Simulation summary

Within r2SCAN on r2SCAN+rVV10 geometries, a C atom (in C3H7Cl2Si; bonded to 2 H and 2 C) of reacted Si(nPr)Cl3 (split into C3H7Cl2Si (on Cu) and Cl (on Cu)) on bare Cu(111) slab (adsorbed at a surface density of 1.14 × 10¹⁴ per cm²) (remark: other products may be lower) is found to have a ground-state QTAIM charge of C of 0.03 e, a final-state partial charge on C from Bader analysis, including the charge of the core hole of -1.08 e and a screening electrons gained by the adsorbate with the core hole (Bader count, which overstates charge transfer) of 0.52. A C atom (bonded to H and 2 C, and to Mo of the surface; C-C 1.43 to 1.45 Å, C-surface Mo 2.58 Å; one of 2 alike) of intact adsorbed benzotriazole on bare Mo(110) slab (adsorbed at a surface density of 0.89 × 10¹⁴ per cm²) was studied in r2SCAN on r2SCAN+rVV10 geometries, where its ground-state QTAIM charge of C equals -0.19 e, its final-state partial charge on C from Bader analysis, including the charge of the core hole equals -1.25 e, its screening electrons gained by the adsorbate with the core hole (Bader count, which overstates charge transfer) equals 0.85 and its max–min spread in initial-state C 1s chemical shifts among like atoms equals 0.25 eV. Within r2SCAN on r2SCAN+rVV10 geometries, a C atom (in C9H23HfN3; bonded to H, N and C) of the adsorbed product of the step O-Hf(NEtMe)3* + H → O-Hf(NEtMe)2(NMeCHMe)* + H2 (earlier: Hf(NEtMe)4 binds at O-H and loses NEtMe as HNEtMe) on α-cristobalite SiO2 (101) with silanol number α_OH = 4.9 nm⁻² (single silanols) (adsorbed at a surface density of 0.61 × 10¹⁴ per cm²) (remark: the product may have lower forms) is found to have a ground-state QTAIM charge of C of 0.40 e, a final-state partial charge on C from Bader analysis, including the charge of the core hole of -0.62 e, a ground-state spin moment localized on C of 0.37 μB, a spin magnetic moment localised on the carbon site with the core-level vacancy present of 0.30 μB and a screening electrons gained by the adsorbate with the core hole (Bader count, which overstates charge transfer) of 0.11. Within r2SCAN on r2SCAN+rVV10 geometries, a C atom (bonded to 2 H and O, and to Ru of the surface) of intact adsorbed HCHO on bare Ru(0001) slab (adsorbed at a surface density of 0.99 × 10¹⁴ per cm²) is found to have a ground-state QTAIM charge of C of 0.31 e, a final-state partial charge on C from Bader analysis, including the charge of the core hole of -0.56 e and a screening electrons gained by the adsorbate with the core hole (Bader count, which overstates charge transfer) of 0.78. Within r2SCAN on r2SCAN+rVV10 geometries, a C atom (bonded to 2 O, and to O of the surface) of intact adsorbed CO2 on bare α-Al2O3(0001) (coverage 0.73 per nm²) (remark: less sure, as electrons probably drifted into a level that the hole pulls down) is found to have a final-state partial charge on C from Bader analysis, including the charge of the core hole of 0.97 e and a screening electrons gained by the adsorbate with the core hole (Bader count, which overstates charge transfer) of 0.79. A C atom (in C4H11HfN2; bonded to 2 H, N and Hf) of the adsorbed product of the step O-Hf(NMe2)3* → O-Hf(NMe2)(NMeCH2)* + HNMe2 (earlier: Hf(NMe2)4 binds at O-H and loses NMe2 as HNMe2) on hydroxylated monoclinic HfO2(-111) surface (2.3 terminal OH/nm², 2.3 bridging OH/nm²) (adsorbed at a surface density of 0.76 × 10¹⁴ per cm²) was studied in r2SCAN on r2SCAN+rVV10 geometries (remark: the product may have lower forms), where its ground-state QTAIM charge of C equals -0.16 e, its final-state partial charge on C from Bader analysis, including the charge of the core hole equals -0.88 e and its screening electrons gained by the adsorbate with the core hole (Bader count, which overstates charge transfer) equals 0.24. A C atom (bonded to 2 H and 2 C; one of 2 alike) of intact adsorbed BuNH2 on Si(100)-(2×1), with one Cl on each dimer atom (coverage 0.85 per nm²) was studied in r2SCAN on r2SCAN+rVV10 geometries, where its ground-state QTAIM charge of C equals 0.03 e, its final-state partial charge on C from Bader analysis, including the charge of the core hole equals -1.05 e, its screening electrons gained by the adsorbate with the core hole (Bader count, which overstates charge transfer) equals 0.09 and its max–min spread in initial-state C 1s chemical shifts among like atoms equals 0.27 eV. Within r2SCAN on r2SCAN+rVV10 geometries, a C atom (in C13H17HfO; bonded to 3 H and C; one of 2 alike) of the adsorbed product of the step N-H* + Hf(MeCp)2Me(OMe) → N-Hf(MeCp)2(OMe)* + CH4 on β-Si3N4(0001) slab terminated by 6.0 NH2 and 6.0 NH per square nanometer of surface (adsorbed at a surface density of 0.67 × 10¹⁴ per cm²) (remark: the product may have lower forms) is found to have a ground-state QTAIM charge of C of 0.05 e, a final-state partial charge on C from Bader analysis, including the charge of the core hole of -1.12 e, a screening electrons gained by the adsorbate with the core hole (Bader count, which overstates charge transfer) of 0.10 and a max–min spread in initial-state C 1s chemical shifts among like atoms of 0.18 eV. A C atom (in C2H4O; bonded to O and C, and to 3 W of the surface) of reacted acetic acid (split into C2H4O (on W) and O (on W)) on bare W(110) slab (adsorbed at a surface density of 0.88 × 10¹⁴ per cm²) was studied in r2SCAN on r2SCAN+rVV10 geometries (remark: other products may be lower), where its ground-state QTAIM charge of C equals -0.26 e, its final-state partial charge on C from Bader analysis, including the charge of the core hole equals -0.79 e and its screening electrons gained by the adsorbate with the core hole (Bader count, which overstates charge transfer) equals 0.90. Within r2SCAN on r2SCAN+rVV10 geometries, a C atom (bonded to 3 H and N; one of 6 alike) of intact adsorbed SiH(NMe2)3 on Ir(111) with one fcc-bound O atom per four top-layer Ir atoms (2×2 periodicity) (adsorbed at a surface density of 0.98 × 10¹⁴ per cm²) (remark: at best metastable, as a reacted form is lower) is found to have a ground-state QTAIM charge of C of 0.36 e, a final-state partial charge on C from Bader analysis, including the charge of the core hole of -0.77 e, a screening electrons gained by the adsorbate with the core hole (Bader count, which overstates charge transfer) of 0.36 and a max–min spread in initial-state C 1s chemical shifts among like atoms of 0.11 eV. Within r2SCAN on r2SCAN+rVV10 geometries, a C atom (bonded to 2 H and 2 C; one of 2 alike) of intact adsorbed BuSH on pristine TiN(100) (adsorbed at a surface density of 0.86 × 10¹⁴ per cm²) (remark: the hole is probably overscreened in this small cell) is found to have a final-state partial charge on C from Bader analysis, including the charge of the core hole of -1.09 e and a screening electrons gained by the adsorbate with the core hole (Bader count, which overstates charge transfer) of 0.56.